Computed values

With PET-MAD-S 1.6 (machine-learned potential), we obtain for LaAl2C2 [#164] a lowest optical-branch frequency at the BZ center (negative for an imaginary mode) of 165.8 cm-1.

Calculations on Sn2AsTe [#166] with DFT-r2SCAN yield a ρλ product along [001] of 12.62 10⁻¹⁶ Ω m².

Calculations on CuSbSn [P4/nmm] with WC (remark: doubtful) yield a density of states N(E) averaged over approximately EF ± 0.2 eV of 0.319 states/eV per atom.

With DD-RSH-CAM+SOC, we obtain for Cs4BeP2 [#166] a calculated Eg^dir of 2.580 eV.

Calculations on Rb2GeF2Cl4 [#139] with DFT (LDA) (remark: without LO-TO splitting) yield a maximum zone-center phonon frequency (no LO-TO splitting) of 573 cm-1.

With DFT-PBEsol, we obtain for AlPbO3 [#162] a volume per atom of 15 Å³/atom.

With DFT-PBEsol, we obtain for thallous hexafluorophosphate [#166] (remark: without LO-TO splitting) a maximum zone-center phonon frequency (no LO-TO splitting) of 787 cm-1.

Calculations on elemental silicon [#206] (+3% uniaxial strain along [001]) with modified Tersoff (force field) yield an E_strain of 2.188 meV per atom and a stress along the uniaxial loading direction (positive for tension) of 1.347 GPa.